{"compound": "SbAlPAs", "space_group": "#156", "method": "PBEsol", "remark": "without LO-TO splitting", "highest optical phonon frequency at Γ [cm^-1]": 474}
{"compound": "B2 RuHf", "space_group": "#221", "method": "PBE", "remark": "without LO-TO splitting", "highest optical phonon frequency at Γ [cm^-1]": 163}